When cubic rocksalt (B1) GaN with strontium and tin substituting 4.17% and 4.17% of the cations, respectively (0 GPa, Ga44Sr2Sn2N48 quasirandom supercell, single configuration) is calculated with r2SCAN+rVV10, the mean Bader charge of Ga is 1.73 e, the mean Bader charge of Sn is 2.21 e, the mean Bader charge of Sr is 1.43 e and the mean Bader charge of N is -1.74 e. We ran r2SCAN+rVV10 on Ca+Sn co-substituted GaN in the zinc blende structure (cation site fractions: Ca 4.17%, Sn 4.17%) (0 GPa, Ga44Ca2Sn2N48 quasirandom supercell, single configuration) and found that its mean Bader charge of Ga is 1.65 e, its mean Bader charge of Sn is 2.01 e, its mean Bader charge of Ca is 1.43 e and its mean Bader charge of N is -1.65 e.